formula	symmetry	system	method	E$_{form}$ [eV per atom]	experiment
Hf$_{2}$NSc	C2/m	-	DFT-r2SCAN	-1.1	-
Cl$_{7}$Fe$_{2}$Fr	C2/m	-	r2SCAN+U	-1.3	-
PtGeO3	Pmma	no spin	DFT-r2SCAN	-1.1	-
SrTa3O6	Immm	-	r2SCANh	-2.9	-
InAlNbTe5	P21	-	r2SCAN+rVV10	-0.5	-
Cu$_{3}$Ga$_{2}$MnSe$_{6}$	Fdd2	-	DFT-r2SCAN	-0.6	-
GaPtSi$_{2}$	P-1	-	DFT-r2SCAN	-0.3	-
BiSe$_{6}$Si$_{2}$	P6$_{3}$/mcm	-	r2SCAN+rVV10	-0.3	-
LiS$_{3}$Zr$_{2}$	P6$_{3}$/mmc	-	DFT-r2SCAN	-1.8	-
LaYGa2O6	P31m	-	DFT-r2SCAN	-2.9	-
Cu$_{2}$O$_{3}$V	C2/m	-	r2SCAN+U	-1.5	-
AgF$_{2}$MoO$_{4}$P	P-1	-	r2SCAN+rVV10	-2.1	-
Cu4PdO5	Cccm	-	DFT-HSE06	-0.7	-
O$_{7}$V$_{2}$W	P2$_{1}$/c	-	r2SCAN+U	-2.3	-
AlC$_{2}$Cr$_{4}$Li	Pmma	-	DFT-r2SCAN	0.0	-
Mn$_{4}$Si$_{7}$	P-4c2	no spin	DFT-r2SCAN	0.0	Mn4Si7 (P-4c2): formation enthalpy = -0.2907 eV/atom (298 K)